Computed values

Formula; Space group; System; Method; Remark; Result
CuSe; -; slab cut parallel to the (110) plane, about 8 Å thick, with Te for the outermost Se; PBEsol; -; "average nearest-neighbor distance 2.391 Å; distance between the outermost atomic planes 6.151 Å; distance from a substituted site to the nearest host atom in the film 2.517 Å"
CuAl3; Pm-3m; (111) surface, 4.5 Å film; r2SCAN+rVV10; -; vacuum work function 4.36 eV
ordered PbSe0.8Te0.2; R-3m; (11-20) surface, 4.4 Å film; LDA; doubtful: it includes the strain energy of another functional's geometry; surface formation energy 0.34 J m-2
GeSSb2Te3; R3m; phosphorus replacing sulfur (P_S), 1 in 4; rev-vdW-DF2; -; "a 4.149 Å; lattice parameter c 40.17 Å; mean dopant–neighbour distance over the 6 closest atoms 2.840 Å; lattice volume change on a per-atom basis -1.147 %"